Simulation summary

PBE run on Cs3KAu4 intermetallic (Pm-3m) finished: formation energy = -0.3 eV/atom
r2SCAN run on magnesium hafnium nickel hydride MgHfNi2H6 (Amm2) finished: volume = 8 Å³/atom
r2SCAN+rVV10 run on LiHo(CN2)2 (Pnnm) finished: volume = 13 Å³/atom
r2SCAN run on alpha-GeTe (R3m) finished: magnetic moment = 0.0 μB/atom